r2SCAN run on lanthanum hafnium oxide La2Hf2O7 in P21 (remark: signs depend on the cell's orientation) finished: piezoelectric tensor component e34 = -1.93 C m⁻², piezoelectric tensor component e36 = 0.16 C m⁻²
r2SCAN run on NbO2F in Cc (remark: signs depend on the cell's orientation) finished: piezoelectric tensor component e11 = -3.44 C m⁻², piezoelectric tensor component e12 = 1.27 C m⁻², piezoelectric tensor component e13 = -0.78 C m⁻², piezoelectric tensor component e15 = -1.52 C m⁻², piezoelectric tensor component e24 = -0.27 C m⁻², piezoelectric tensor component e26 = 0.08 C m⁻²
r2SCAN run on Zn2GeSe4 in I-4 (remark: signs depend on the cell's orientation) finished: piezoelectric tensor component e14 = 0.07 C m⁻², piezoelectric tensor component e15 = 0.06 C m⁻², piezoelectric tensor component e31 = 0.02 C m⁻², piezoelectric tensor component e36 = 0.07 C m⁻²
r2SCAN run on Zn2GaO2N in Cmc21 (remark: signs depend on the cell's orientation) finished: piezoelectric tensor component e15 = 0.42 C m⁻², piezoelectric tensor component e24 = 0.41 C m⁻², piezoelectric tensor component e31 = 0.65 C m⁻², piezoelectric tensor component e32 = 0.63 C m⁻², piezoelectric tensor component e33 = -0.92 C m⁻²
r2SCAN and HSE06 run on AgMgP2O7 in C2 (remark: signs depend on the cell's orientation) finished: piezoelectric tensor component e34 = 0.60 C m⁻², piezoelectric tensor component e36 = 0.19 C m⁻²
r2SCAN run on MgCdS2 in P3m1 (remark: signs depend on the cell's orientation) finished: piezoelectric tensor component e15 = 0.19 C m⁻², piezoelectric tensor component e22 = -0.05 C m⁻², piezoelectric tensor component e31 = 0.24 C m⁻², piezoelectric tensor component e33 = -0.49 C m⁻²
r2SCAN+rVV10 and r2SCAN run on Mo2TeS3 in P3m1 (remark: signs depend on the cell's orientation) finished: piezoelectric tensor component e15 = -0.06 C m⁻², piezoelectric tensor component e22 = 0.06 C m⁻², piezoelectric tensor component e31 = -0.03 C m⁻², piezoelectric tensor component e33 = -0.28 C m⁻²
r2SCAN run on Y3WO6(BO3) in P63 (remark: signs depend on the cell's orientation) finished: piezoelectric tensor component e14 = -0.28 C m⁻², piezoelectric tensor component e15 = 0.64 C m⁻², piezoelectric tensor component e31 = 0.23 C m⁻², piezoelectric tensor component e33 = 0.38 C m⁻²